| compound | case | functional | remark | IR intensity per cell from the dynamic dipole normal to the surface [km/mol] |
|---|---|---|---|---|
| (101)-oriented alpha-cristobalite SiO₂ with 4.9 Q3 Si-OH surface sites per nm² | band of the Ru-C stretch of CH bonded to two C and Ru (one mode per cell) at the reacting site after the step O-H* + RuCp2 → O-Ru(C5H5)* + CpH, 1.6 nm² cell | DFT (PBEsol) | not checked against measurements; the product may have lower forms; less sure, as it couples to atoms that were held | 0.2 |